DFT results

α-cristobalite SiO2(101) with 4.9 single silanols per nm², reaction Ga-O-H* + SiH(NMe2)3 → Ga-O-SiH(NMe2)2* + HNMe2 (next cycle's ligand exchange; following O-H* + GaMe3 → O-GaMe2* + CH4 and then O-GaMe2* + H2O → O-GaMe(OH)* + CH4 and then O-GaMe(OH)* + H2O → O-Ga(OH)2* + CH4; the grafted Ga is bonded to one O and one OH of the surface), 1.63 nm² cell; rev-vdW-DF2//r2SCAN+rVV10 (remark: r2SCAN+rVV10 missed its lab check on barriers; a barrierless path may exist; a higher saddle may lie on the way; a lower path may exist; the by-product is still bonded; the starting surface has a lower form); Ea,rev (from adsorbed products) 0.50 eV
(0001) surface of GaN with an Cl : top-Ga ratio of 3 : 4, etch step *GaCl + *N + HF(g) + H2O(g) → *GaCl-F + *N-H + H2O(g), where F is shared with Ga and Ga (HF splitting its H-F bond over GaCl and N, with H2O as the proton's relay), N site with initial N–Ga bond lengths of 1.93, 1.94, 1.95 and 1.98 Å, cell area 1.05 nm²; rev-vdW-DF2//r2SCAN+rVV10 (remark: not checked against measurements; a higher saddle may lie on the way; other bonds change too; the polar slab has an unscreened field; the product isn't quite the equation's; the saddle covers only a later part of the step; the saddle covers only part of the step); Ea,rev (from the adsorbed products) 0.92 eV
regular Si-Ge bond near the interface of SiO2 on Ge(001), 0.2 Å into the amorphous SiO2 from interface 2, total charge 0, reaction: Si-Ge + HF → Si-F + H-Ge; hybrid DFT (HSE06) (remark: one path at one site in one model; an end point may not be fully relaxed; more than one step, with one saddle converged; not checked against measurements); back-reaction barrier, Eb,rev 1.80 eV
clean anatase TiO2(101) surface, reaction Ti(OiPr)4 → Ti(OiPr)3* + OiPr* (dissociative adsorption), A = 1.16 nm² per surface cell; RPBE//r2SCAN+rVV10 (remark: r2SCAN+rVV10 missed its lab check on barriers; a higher saddle may lie on the way; crowded by its periodic images; the saddle covers only a later part of the step; the saddle covers only part of the step); reverse barrier height Eb,rev 0.36 eV
AlN(10-10), with one OH on each top Al and one H on each top N, etch step *Al + *OH + HCl(g) + H2O(g) → *Al-Cl + H2O(g) + H2O(g) (HCl turning OH into H2O, with H2O as the proton's relay), 0.93 nm² cell; HSE06-D3(BJ)//r2SCAN+rVV10 (remark: not checked against measurements; a higher saddle may lie on the way; the saddle covers only a later part of the step; the saddle covers only part of the step; the surface is metastable, as it has a lower form); activation energy Ea of the reverse reaction from an intermediate 0.66 eV
Ge(100)-(2×1), with one F on each dimer atom, etch step (*Ge)GeF3 + H2O(g) → *GeH + GeF3(OH)(g) (H2O breaking the last Ge-Ge back bond; once the site has reacted with 2 F2), 1.28 nm² cell; HSE06-D3(BJ)//r2SCAN+rVV10 (remark: r2SCAN+rVV10 missed its lab check on barriers; a barrierless path may exist; a higher saddle may lie on the way; may include the relief of strain in an etched pit; other bonds change too; the saddle covers only a later part of the step; the saddle covers only part of the step); reverse barrier height measured from the adsorbed product state 0.81 eV
V_O near the a-SiO2/β-Ga2O3(-201) interface, 1.7 Å into the β-Ga2O3 from interface 1, total charge 0, reaction: the O vacancy + H2 → 2 H on its cations; r2SCAN+rVV10 (remark: one path at one site in one model; not checked against measurements); back-reaction barrier, Eb,rev 1.94 eV
α-Al2O3(0001) after chlorination, bearing 5.1 terminal Cl and 5.1 bridging OH per nm², reaction O-H* + Ti(OiPr)4 → O-Ti(OiPr)3* + iPrOH (first ligand exchange), A = 1.37 nm² per surface cell; HSE06-D3(BJ)//r2SCAN+rVV10 (remark: r2SCAN+rVV10 missed its lab check on barriers; a higher saddle may lie on the way; a lower path may exist; the saddle covers only a later part of the step; the saddle covers only part of the step); activation energy of the reverse reaction starting from the adsorbed products 2.38 eV
fluorinated monoclinic ZrO2(-111), with 18.0 F per nm², etch step HCl(g) → Cl (on 1 Zr) + H (on 1 O), with the surface's Zr-F, Zr-F and Zr-F formed, and F-Zr, Zr-F and Zr-F parted (HCl splitting its H-Cl bond, starting over Zr and O), 1.33 nm² cell; r2SCAN+rVV10 (remark: not checked against measurements; a higher saddle may lie on the way; the saddle covers only a later part of the step; the saddle covers only part of the step; the surface is metastable, as it has a lower form); back-reaction barrier 0.07 eV
a-La2O3/a-SiO2 interface with a nearby oxygen vacancy, 0.3 Å into the amorphous SiO2 from interface 1, total charge 0, reaction: the O vacancy + H2 → 2 H on its cations; r2SCAN+rVV10 (remark: one path at one site in one model; the H2 is bound to the site; not checked against measurements); back-reaction barrier, Eb,rev 0.90 eV
O vacancy in the near-interface region of crystalline monoclinic HfO2(001) on amorphous SiO2, 0.5 Å into the monoclinic HfO2 from interface 2, total charge +2, reaction: H in the O vacancy + H on a nearby anion → the vacancy + H2; hybrid DFT (HSE06) (remark: one path at one site in one model; an end point may not be fully relaxed; more than one step, with one saddle converged; not checked against measurements); back-reaction barrier, Eb,rev 0.81 eV
regular O atom near the interface of SiO2 on Si0.75Ge0.25(001) strained to Si, 0.5 Å into the amorphous SiO2 from interface 2, total charge +1, reaction: H in a bond of the channel → H on the interface's O; HISS (remark: one path at one site in one model; an end point may not be fully relaxed; more than one step, with one saddle converged; not checked against measurements); back-reaction barrier, Eb,rev 1.33 eV
F-terminated Si(100)-(2×1) (one F per dimer atom), etch step (*Si)SnF3 → *SiF + SnF2(g) (SnF2 leaving; once the site has reacted with 2 F2; Sn in place of the reacting Si atom), simulation cell of 1.18 nm²; rev-vdW-DF2//r2SCAN+rVV10 (remark: r2SCAN+rVV10 missed its lab check on barriers; may include the relief of strain in an etched pit); activation energy Ea of the reverse reaction from an intermediate 1.46 eV
(0001) LaF3 surface, ligand transfer F* + B(OCH3)3 → OCH3* + BF(OCH3)2, which hands OCH3 to a top La atom (originally bonded to 9 F), surface area of 1.33 nm² per cell; RPBE//r2SCAN+rVV10 (remark: r2SCAN+rVV10 missed its lab check on barriers; a higher saddle may lie on the way; a lower path may exist; the saddle covers only a later part of the step; the saddle covers only part of the step); Ea,rev (from the adsorbed products) 0.89 eV
Ga dangling bond backed by two As atoms and one O atom near the Al2O3 interface with the cation-terminated (001) face of In0.5Ga0.5As, 0.5 Å into the In0.5Ga0.5As from interface 2, the lower cation-terminated (001) face of In0.5Ga0.5As against Al2O3, total charge 0, reaction: Ga• + H2S → Ga-SH + H; r2SCAN+rVV10 (remark: one path at one site in one model; the released atom ends up bonded, not free; the end is hardly a minimum; not checked against measurements); back-reaction barrier, Eb,rev 0.02 eV; energy difference between final and initial states, E_f − Ei 0.88 eV
bare hexagonal La2O3(0001), etch step SOCl2(g) → Cl (on 2 La) + SOCl (on 1 La and 1 O), with the surface's La-O formed (SOCl2 breaking its S-Cl bond), 1.20 nm² cell; rev-vdW-DF2//r2SCAN+rVV10 (remark: not checked against measurements; a barrierless path may exist; the path starts from an adduct; the saddle covers only a later part of the step; the saddle covers only part of the step); back-reaction barrier 1.27 eV
amorphous Si3N4 with 4.3 NH2 and 4.3 NH per nm², reaction NH2* + H2S → SH* + NH3 (surface group's replacement), in-plane supercell area of 1.16 nm²; RPBE//r2SCAN+rVV10 (remark: not checked against measurements; a higher saddle may lie on the way; its edge-sharing tetrahedra may be unusually reactive; one patch of a glass that a learned potential made; the by-product is still bonded); Ea,rev (from adsorbed products) 0.15 eV
W(110) clean surface, reaction W(CO)6 → W(CO)5* + CO* (dissociative adsorption), A = 1.13 nm² per surface cell; r2SCAN+rVV10 (remark: this method missed its lab check on barriers; a barrierless path may exist; a higher saddle may lie on the way; a lower path may exist; the saddle covers only a later part of the step; the saddle covers only part of the step); reverse barrier height Eb,rev 0.66 eV
near-interface O vacancy in the nitrided SiO2/4H-SiC system on the polar (0001) and (000-1) faces, 0.4 Å into the amorphous SiO2 from interface 1, the Si face, (0001), of 4H-SiC against nitrided SiO2, total charge 0, reaction: Si-Si + NH3 → Si-NH2 + H-Si; DFT (r2SCAN) (remark: one path at one site in one model; an end point may not be fully relaxed; may include a change elsewhere in the stack; not checked against measurements); back-reaction barrier, Eb,rev 1.36 eV
O vacancy close to the SiO2/Si0.5Ge0.5(001) interface, with unstrained Si0.5Ge0.5, 0.1 Å into the Si0.5Ge0.5 from interface 1, total charge 0, reaction: Si-Si + H2 → Si-H + H-Si; r2SCAN+rVV10 (remark: one path at one site in one model; not checked against measurements); back-reaction barrier, Eb,rev 1.71 eV
Si DB with three O nearest neighbours near the Si(001)/SiO2 interface (model #4), 3.8 Å into the amorphous SiO2 from interface 1, total charge +1, reaction: Si-H + H on an anion → bare Si + H2; DFT (r2SCAN) (remark: one path at one site in one model; the bonds that change differ from those named; the same calculation in HSE06 missed its lab check); back-reaction barrier, Eb,rev 0.77 eV
missing O atom near the interface of an Al2O3 film on Al0.25Ga0.75N(0001), 1.1 Å into the amorphous Al2O3 from interface 1, the Ga face, (0001), of Al0.25Ga0.75N against Al2O3, total charge +2, reaction: H in the O vacancy + H on a nearby anion → the vacancy + H2; hybrid DFT (HSE06) (remark: one path at one site in one model; not checked against measurements); back-reaction barrier, Eb,rev 0.23 eV
an In dangling bond (backed by two As and two O) near the interface of Al2O3 on In-terminated InAs(001), 1.0 Å into the InAs from interface 1, the upper cation-terminated (001) face of InAs against Al2O3, total charge 0, reaction: In• + HF → In-F + H; RPBE (remark: one path at one site in one model; the released atom ends up bonded, not free; an end point may not be fully relaxed; may include a change elsewhere in the stack; a carrier stays in the bands, so the reacting atoms have another charge; not checked against measurements); back-reaction barrier, Eb,rev 0.30 eV
beta-Ga2O3(010) bearing 5.8 terminal OH/nm² and 5.8 bridging OH/nm², etch step *Ga + *OH + HI(g) → *Ga-I + H2O(g) (HI turning OH into H2O), simulation cell of 1.37 nm²; r2SCAN+rVV10 (remark: not checked against measurements; a barrierless path may exist; a higher saddle may lie on the way; the saddle covers only a later part of the step; the saddle covers only part of the step); reverse barrier height measured from the adsorbed product state 0.42 eV
Pt(111) clean surface, reaction RuCp2 → C10H9Ru* + H* (dissociative adsorption), A = 1.07 nm² per surface cell; RPBE//r2SCAN+rVV10 (remark: r2SCAN+rVV10 missed its lab check on barriers; a barrierless path may exist; a higher saddle may lie on the way; a lower path may exist; its electronic state is in doubt; the saddle covers only a later part of the step; the saddle covers only part of the step); reverse barrier height Eb,rev 0.24 eV
clean (111) facet of Cu2O, etch step *Cu + *OH + HCl(g) → *Cu-Cl + H2O(g) (HCl turning OH into H2O; once the site has reacted with 1 HCl), simulation cell of 1.24 nm²; rev-vdW-DF2//r2SCAN+rVV10 (remark: not checked against measurements; a barrierless path may exist; a higher saddle may lie on the way; other bonds change too; the saddle covers only a later part of the step; the saddle covers only part of the step; the surface is metastable, as it has a lower form); reverse barrier height measured from the adsorbed product state 0.88 eV
a regular Al-O bond near the interface of Al2SiO5 on GaN(0001), 1.1 Å into the amorphous Al2SiO5 from interface 2, the N face, (000-1), of GaN against Al2SiO5, total charge 0, reaction: Al-O + H2 → Al-H + H-O; hybrid DFT (HSE06) (remark: one path at one site in one model; the bonds that change differ from those named; the products have a lower arrangement; not checked against measurements); back-reaction barrier, Eb,rev 0.59 eV; energy difference between final and initial states, E_f − Ei 0.66 eV
a-ZrO2/a-Al2O3 interface with a nearby oxygen vacancy, 0.6 Å into the amorphous ZrO2 from interface 1, total charge 0, reaction: the O vacancy + H2 → 2 H on its cations; HISS (remark: one path at one site in one model; the H2 is bound to the site; an end point may not be fully relaxed; more than one step, with one saddle converged; not checked against measurements); back-reaction barrier, Eb,rev 1.31 eV
Si0.5Ge0.5(100)-(2×1) slab with every dimer atom bonded to a single F, etch step (*Ge)GeF3 + *Ge-F → *Ge + *Ge + GeF4(g) (GeF4 leaving, with a neighbour's F; once the site has reacted with 2 F2), surface area of 1.22 nm² per cell; rev-vdW-DF2//r2SCAN+rVV10 (remark: r2SCAN+rVV10 missed its lab check on barriers; a higher saddle may lie on the way; one random arrangement of the alloy; the saddle covers only a later part of the step; the saddle covers only part of the step); Ea,rev (from the adsorbed products) 0.45 eV
clean NiO(100) slab, etch step CF3I(g) → CF3 (near the surface, with no covalent bond to it) + I (on 2 Ni) (CF3I breaking its C-I bond), surface area of 1.38 nm² per cell; RPBE//r2SCAN+rVV10 (remark: not checked against measurements; a structure isn't fully relaxed; its electronic state is in doubt; no Hubbard U; the product is barely a minimum); transition-state energy relative to the final state, ETS − EFS -0.03 eV
V_O near the HfO2/Si(001) interface, 2.7 Å into the amorphous HfO2 from interface 1, the upper (001) face of Si against HfO2, total charge 0, reaction: the O vacancy + H2 → 2 H on its cations; hybrid DFT (HSE06) (remark: one path at one site in one model; the H2 is bound to the site; a doubtful saddle; no saddle lies above both ends; not checked against measurements); back-reaction barrier, Eb,rev 2.06 eV
a-HfO2 with 6.7 OH/nm², etch step *Hf + *OH + HF(g) + NH3(g) → *Hf-F + H2O(g) + NH3(g) (HF turning OH into H2O, with NH3 as the proton's relay), surface area of 1.19 nm² per cell; rev-vdW-DF2//r2SCAN+rVV10 (remark: not checked against measurements; a higher saddle may lie on the way; one patch of a glass that a learned potential made; the product is barely a minimum; the saddle covers only a later part of the step; the saddle covers only part of the step); Ea,rev (from the adsorbed products) 0.00 eV